DFT results

Within transition-state theory on HSE06-D3(BJ)//r2SCAN+rVV10, the etch step (*N)2(*NH)Si(NH2) + HF(g) → (*N)2(*NH)SiF + NH3(g) (HF replacing NH2) on Si3N4(0001) (β phase) covered by NH2 at 6.0 per nm² and NH at 6.0 per nm² (in-plane supercell area: 1.50 nm2) (remark: r2SCAN+rVV10 missed its lab check on barriers) is found to have a log10 of the gas-surface reaction rate per open site in s⁻¹ at 1 Torr and 250 °C, gas phase as the initial state of -2.6, a log10 of the gas-surface reaction rate per open site in s⁻¹ at 1 Torr and 600 °C, gas phase as the initial state of -0.6, a log10 k (k in s⁻¹) at 25 °C, starting from the adsorbed state of -7.8, a log10 k (k in s⁻¹) at 250 °C, starting from the adsorbed state of 0.9 and a log10 k (k in s⁻¹) at 600 °C, starting from the adsorbed state of 5.5.
The etch step CH3F(g) → CH3 (on 1 O) + F (on 1 W) (CH3F breaking its C-F bond) on clean (001) facet of m-WO3 (in-plane supercell area: 1.08 nm2) was studied in transition-state theory on HSE06-D3(BJ)//r2SCAN+rVV10 (remark: not checked against measurements), where its log10 of the gas-surface reaction rate per open site in s⁻¹ at 1 Torr and 25 °C, gas phase as the initial state equals -25.9, its log10 of the gas-surface reaction rate per open site in s⁻¹ at 1 Torr and 250 °C, gas phase as the initial state equals -14.4, its log10 of the gas-surface reaction rate per open site in s⁻¹ at 1 Torr and 600 °C, gas phase as the initial state equals -8.0, its log10 k (k in s⁻¹) at 25 °C, starting from the adsorbed state equals -24.8, its log10 k (k in s⁻¹) at 250 °C, starting from the adsorbed state equals -9.2 and its log10 k (k in s⁻¹) at 600 °C, starting from the adsorbed state equals -0.8.
Within transition-state theory on rev-vdW-DF2//r2SCAN+rVV10, the ligand transfer F* + SiCl3(CH3) → Cl* + SiFCl2(CH3), which hands Cl to a top Al atom (originally bonded to 3 O and 3 F) on fluorinated α-Al2O3(0001), with 15.3 F per nm² (1.37 nm² cell) (remark: r2SCAN+rVV10 missed its lab check on barriers; a higher saddle may lie on the way; a surface atom is also pulled from its site) is found to have a log10 of the gas-surface reaction rate per open site in s⁻¹ at 1 Torr and 150 °C, gas phase as the initial state of -28.8, a log10 of the gas-surface reaction rate per open site in s⁻¹ at 1 Torr and 250 °C, gas phase as the initial state of -23.0, a log10 of the gas-surface reaction rate per open site in s⁻¹ at 1 Torr and 350 °C, gas phase as the initial state of -19.0, a log10 k (k in s⁻¹) at 150 °C, starting from the adsorbed state of -20.3, a log10 k (k in s⁻¹) at 250 °C, starting from the adsorbed state of -14.0 and a log10 k (k in s⁻¹) at 350 °C, starting from the adsorbed state of -9.8.
The etch step (*O)SiF3 + MeOH(g) → *OH + SiF3(OCH3)(g) (MeOH breaking the last Si-O back bond; once the site has reacted with 2 HF) on amorphous SiO2 with a surface OH density of 4.1 nm⁻² (reacting Si initially has nearest neighbors F at 1.56, 1.57 and 1.57 Å and O at 1.60 Å and loses its bond to the one at 1.60 Å, 1.45 nm² cell) was studied in transition-state theory on r2SCAN+rVV10 (remark: this method missed its lab check on barriers; one patch of a glass that a learned potential made; one site of one small amorphous model; the surface is metastable, as it has a lower form), where its log10 of the elementary-step rate per free surface site in s⁻¹ from the gas at p = 1 Torr and T = 25 °C equals -5.8, its log10 of the elementary-step rate per free surface site in s⁻¹ from the gas at p = 1 Torr and T = 250 °C equals -2.9, its log10 of the elementary-step rate per free surface site in s⁻¹ from the gas at p = 1 Torr and T = 600 °C equals -1.2, its log₁₀ of the surface reaction rate constant k (s⁻¹) from the adsorbed state at 25 °C equals -4.9, its log₁₀ of the surface reaction rate constant k (s⁻¹) from the adsorbed state at 250 °C equals 3.1 and its log₁₀ of the surface reaction rate constant k (s⁻¹) from the adsorbed state at 600 °C equals 7.3.
The etch step (*Si)2(*SiH)GeF + HF(g) → (*Si)2GeF2 + *SiH2 (HF breaking the Ge-Si dimer bond; Ge in place of the reacting Si atom) on Si(100)-(2×1) passivated with one H per dimer atom (two per dimer) (in-plane supercell area: 1.18 nm2) was studied in transition-state theory on rev-vdW-DF2//r2SCAN+rVV10 (remark: r2SCAN+rVV10 missed its lab check on barriers), where its log10 of the gas-surface reaction rate per open site in s⁻¹ at 1 Torr and 25 °C, gas phase as the initial state equals -13.4, its log10 of the gas-surface reaction rate per open site in s⁻¹ at 1 Torr and 250 °C, gas phase as the initial state equals -6.3, its log10 of the gas-surface reaction rate per open site in s⁻¹ at 1 Torr and 600 °C, gas phase as the initial state equals -2.4, its log10 k (k in s⁻¹) at 25 °C, starting from the adsorbed state equals -10.2, its log10 k (k in s⁻¹) at 250 °C, starting from the adsorbed state equals -0.4 and its log10 k (k in s⁻¹) at 600 °C, starting from the adsorbed state equals 4.9.
Within transition-state theory on rev-vdW-DF2//r2SCAN+rVV10, the reaction Ge2H6(g) → GeH3* + GeH3* (dissociative adsorption; the two halves go to facing atoms of two dimer rows) at whichever two nearby dimer atoms give the lowest path (bare Ge and bare Ge) on clean Si(001)-2×1 capped by two atomic layers of Ge (2.36 nm² simulation cell) (remark: r2SCAN+rVV10 missed its lab check on barriers) is found to have a common logarithm of the barrier-crossing frequency per free site, in s⁻¹, from the gas at 1 Torr and 400 °C of -0.4, a common logarithm of the barrier-crossing frequency per free site, in s⁻¹, from the gas at 1 Torr and 600 °C of 0.1, a common logarithm of the barrier-crossing frequency per free site, in s⁻¹, from the gas at 1 Torr and 800 °C of 0.4, a common logarithm of the barrier-crossing frequency per free site, in s⁻¹, from the gas at 1 Torr and 1000 °C of 0.7, a log10 k (s⁻¹) for barrier crossing from the adsorbed state, 400 °C of 7.0 and a log10 k (s⁻¹) for barrier crossing from the adsorbed state, 600 °C of 8.2.
The reaction GeH4(g) → GeH3* + H* (dissociative adsorption) at the two atoms of one dimer (bare Ge and bare Ge) on biaxially strained (−3.0%) clean Ge(001)-(2×1) (2.41 nm² simulation cell) was studied in transition-state theory on RPBE//r2SCAN+rVV10 (remark: r2SCAN+rVV10 missed its lab check on barriers), where its common logarithm of the barrier-crossing frequency per free site, in s⁻¹, from the gas at 1 Torr and 300 °C equals -4.5, its common logarithm of the barrier-crossing frequency per free site, in s⁻¹, from the gas at 1 Torr and 400 °C equals -3.3 and its common logarithm of the barrier-crossing frequency per free site, in s⁻¹, from the gas at 1 Torr and 500 °C equals -2.4.
The reaction Ga(CH3)3(g) + H* → Ga(CH3)2* + CH4(g) (exchange with a surface group; the molecule's C atom bonds to the surface group's H atom, and the rest of the molecule stays on the surface) at a surface Al atom on H-covered AlN(0001) (H on three top atoms in four, 1.00 nm² cell) was studied in transition-state theory on r2SCAN+rVV10 (remark: not checked against measurements; other bonds change too), where its common logarithm of the barrier-crossing frequency per free site, in s⁻¹, from the gas at 1 Torr and 1100 °C equals -3.2, its common logarithm of the barrier-crossing frequency per free site, in s⁻¹, from the gas at 1 Torr and 1350 °C equals -2.6 and its common logarithm of the barrier-crossing frequency per free site, in s⁻¹, from the gas at 1 Torr and 1600 °C equals -2.1.
The reaction InCH3(g) + H* → InH(CH3)* (insertion in a surface bond) at a surface Ga atom on H-terminated GaN(0001) (three-quarters of the surface atoms H-terminated, A = 1.05 nm² per cell) was studied in transition-state theory on r2SCAN+rVV10 (remark: not checked against measurements), where its common logarithm of the barrier-crossing frequency per free site, in s⁻¹, from the gas at 1 Torr and 1100 °C equals 4.3, its log10 k (s⁻¹) for barrier crossing from the adsorbed state, 700 °C equals 4.2, its log10 k (s⁻¹) for barrier crossing from the adsorbed state, 900 °C equals 5.7 and its log10 k (s⁻¹) for barrier crossing from the adsorbed state, 1100 °C equals 6.8.
The reaction AsH3(g) → AsH2* + H* (dissociative adsorption; AsH2 goes to the Si atom and H to the Sb atom) at the two atoms of one dimer (bare Si and bare Sb) on clean silicon (001) surface with a 2×1 reconstruction (2.36 nm² simulation cell) was studied in transition-state theory on rev-vdW-DF2//r2SCAN+rVV10 (remark: r2SCAN+rVV10 missed its lab check on barriers; a barrierless path may exist; a lower path may exist), where its common logarithm of the barrier-crossing frequency per free site, in s⁻¹, from the gas at 1 Torr and 400 °C equals 0.7, its common logarithm of the barrier-crossing frequency per free site, in s⁻¹, from the gas at 1 Torr and 600 °C equals 1.3, its common logarithm of the barrier-crossing frequency per free site, in s⁻¹, from the gas at 1 Torr and 800 °C equals 1.7 and its common logarithm of the barrier-crossing frequency per free site, in s⁻¹, from the gas at 1 Torr and 1000 °C equals 2.1.
The reaction SiHCl(g) + H* → SiH2Cl* (insertion in a surface bond) at a surface C atom on hydrogen-covered 4H-SiC(000-1) (0.98 nm² simulation cell) was studied in transition-state theory on rev-vdW-DF2//r2SCAN+rVV10 (remark: not checked against measurements), where its common logarithm of the barrier-crossing frequency per free site, in s⁻¹, from the gas at 1 Torr and 1100 °C equals -0.2, its common logarithm of the barrier-crossing frequency per free site, in s⁻¹, from the gas at 1 Torr and 1350 °C equals 0.3, its common logarithm of the barrier-crossing frequency per free site, in s⁻¹, from the gas at 1 Torr and 1600 °C equals 0.6 and its log10 k (s⁻¹) for barrier crossing from the adsorbed state, 1100 °C equals 8.6.
Within transition-state theory on ωB97M-V//r2SCAN+rVV10, the reaction PH3(g) + CH3* → PH2* + CH4(g) (exchange with a surface group; the molecule's H atom bonds to the surface group's C atom, and the rest of the molecule stays on the surface) at a surface Ga atom at the trench's edge on otherwise clean GaAs(001)-β2(2×4) (a neighbouring As bears H, 2.55 nm² cell) (remark: not checked against measurements) is found to have a common logarithm of the barrier-crossing frequency per free site, in s⁻¹, from the gas at 1 Torr and 400 °C of -5.9, a common logarithm of the barrier-crossing frequency per free site, in s⁻¹, from the gas at 1 Torr and 550 °C of -4.4, a common logarithm of the barrier-crossing frequency per free site, in s⁻¹, from the gas at 1 Torr and 700 °C of -3.3, a log10 k (s⁻¹) for barrier crossing from the adsorbed state, 400 °C of -1.0, a log10 k (s⁻¹) for barrier crossing from the adsorbed state, 550 °C of 1.4 and a log10 k (s⁻¹) for barrier crossing from the adsorbed state, 700 °C of 3.0.
The ligand transfer F* + CCl4 → Cl* + CFCl3, which hands Cl to a top Ga atom (originally bonded to 3 F and 2 O) on fluorinated β-Ga2O3(010) with 11.6 F/nm² (in-plane supercell area: 1.37 nm2) was studied in transition-state theory on rev-vdW-DF2//r2SCAN+rVV10 (remark: r2SCAN+rVV10 missed its lab check on barriers; the saddle may be that of another motion; the surface is metastable, as it has a lower form), where its log10 of the gas-surface reaction rate per open site in s⁻¹ at 1 Torr and 150 °C, gas phase as the initial state equals 1.5, its log10 of the gas-surface reaction rate per open site in s⁻¹ at 1 Torr and 250 °C, gas phase as the initial state equals 1.6, its log10 of the gas-surface reaction rate per open site in s⁻¹ at 1 Torr and 350 °C, gas phase as the initial state equals 1.7, its log10 k (k in s⁻¹) at 150 °C, starting from the adsorbed state equals 8.0, its log10 k (k in s⁻¹) at 250 °C, starting from the adsorbed state equals 9.0 and its log10 k (k in s⁻¹) at 350 °C, starting from the adsorbed state equals 9.6.
The reaction SiH4(g) → SiH3* + H* (dissociative adsorption; SiH3 goes to the P atom and H to the Si atom) at the two atoms of one dimer (bare Si and bare P) on clean Si(001)-2×1 (2.36 nm² cell) was studied in transition-state theory on r2SCAN+rVV10 (remark: this method missed its lab check on barriers), where its common logarithm of the barrier-crossing frequency per free site, in s⁻¹, from the gas at 1 Torr and 400 °C equals 1.4, its common logarithm of the barrier-crossing frequency per free site, in s⁻¹, from the gas at 1 Torr and 600 °C equals 1.8, its common logarithm of the barrier-crossing frequency per free site, in s⁻¹, from the gas at 1 Torr and 800 °C equals 2.1 and its common logarithm of the barrier-crossing frequency per free site, in s⁻¹, from the gas at 1 Torr and 1000 °C equals 2.3.
Within transition-state theory on RPBE//r2SCAN+rVV10, the etch step *Hf + *OH + HF(g) → *Hf-F + H2O(g) (HF turning OH into H2O; once the site has reacted with 1 HF) on clean (001) facet of m-HfO2 (in-plane supercell area: 1.06 nm2) (remark: not checked against measurements; a lower path may exist; the products lie above the transition state; the surface is metastable, as it has a lower form) is found to have a log10 of the gas-surface reaction rate per open site in s⁻¹ at 1 Torr and 250 °C, gas phase as the initial state of -0.8, a log10 of the gas-surface reaction rate per open site in s⁻¹ at 1 Torr and 600 °C, gas phase as the initial state of 0.6 and a log10 k (k in s⁻¹) at 25 °C, starting from the adsorbed state of 4.3.
Within transition-state theory on ωB97M-V//r2SCAN+rVV10, the ligand transfer F* + AlCl(CH3)2 → CH3* + AlFCl(CH3), which hands CH3 to a top Y atom (originally bonded to 8 F) on (010)-oriented YF3 surface (in-plane supercell area: 1.66 nm2) (remark: r2SCAN+rVV10 missed its lab check on barriers; a higher saddle may lie on the way; a lower path may exist; the products lie above the transition state) is found to have a log10 of the gas-surface reaction rate per open site in s⁻¹ at 1 Torr and 350 °C, gas phase as the initial state of -0.6, a log10 k (k in s⁻¹) at 150 °C, starting from the adsorbed state of -5.4, a log10 k (k in s⁻¹) at 250 °C, starting from the adsorbed state of -2.0 and a log10 k (k in s⁻¹) at 350 °C, starting from the adsorbed state of 0.3.
Within transition-state theory on r2SCAN+rVV10, the ligand transfer Cl* + HCOOH → HCOO* + HCl, which hands HCOO to a top Zn atom (originally bonded to 4 Cl) on δ-ZnCl2(100) surface (in-plane supercell area: 1.82 nm2) (remark: this method missed its lab check on barriers; a lower path may exist) is found to have a log10 of the gas-surface reaction rate per open site in s⁻¹ at 1 Torr and 150 °C, gas phase as the initial state of -5.2, a log10 of the gas-surface reaction rate per open site in s⁻¹ at 1 Torr and 250 °C, gas phase as the initial state of -4.0, a log10 of the gas-surface reaction rate per open site in s⁻¹ at 1 Torr and 350 °C, gas phase as the initial state of -3.1, a log10 k (k in s⁻¹) at 150 °C, starting from the adsorbed state of 0.8, a log10 k (k in s⁻¹) at 250 °C, starting from the adsorbed state of 3.0 and a log10 k (k in s⁻¹) at 350 °C, starting from the adsorbed state of 4.5.